Computed values

SnHg3SeTe3 (space group R3m) by vdW-DF3-opt2 -> density of states within about 0.2 eV of the Fermi level 0.347 states/eV per atom
tetragonal Fe2CrCSn (space group P4/mmm, no. 123) by r2SCAN meta-GGA -> density of states within about 0.2 eV of the Fermi level 0.645 states/eV per atom, spin polarisation near the Fermi level -23.87 %, largest spin moment on one atom 2.217 μB
monoclinic MoB3 (space group C2/m, no. 12) by r²SCAN+rVV10 -> density of states within about 0.2 eV of the Fermi level 0.292 states/eV per atom
ZrRuPdGa (space group I-4m2) by DFT-LDA -> density of states within about 0.2 eV of the Fermi level 0.307 states/eV per atom, mean Fermi velocity 6.198 10⁵ m/s
hcp Al (space group P63/mmc), +1.6% uniaxial strain along [0001] by vdW-DF3-opt1 -> density of states within about 0.2 eV of the Fermi level 0.413 states/eV per atom, mean Fermi velocity 15.39 10⁵ m/s, uniaxial stress, positive in tension 0.544 GPa
trigonal Ga3NPSb (space group P3m1, no. 156), +1.5% shear deformation between [0001] and [11-20] by MGGAC -> density of states within about 0.2 eV of the Fermi level 0.130 states/eV per atom
tetragonal WGeSi (space group I4mm, no. 107) by BEEF-vdW -> density of states within about 0.2 eV of the Fermi level 0.172 states/eV per atom, mean Fermi velocity 4.771 10⁵ m/s
ScGa3Al2 (space group P-3m1) by GGA-PBEsol -> density of states within about 0.2 eV of the Fermi level 0.243 states/eV per atom, shear modulus (Hill average) 45.08 GPa, Young's modulus (Hill average) 114.1 GPa, elastic constant C11 145.0 GPa, elastic constant C12 72.52 GPa, elastic constant C13 34.97 GPa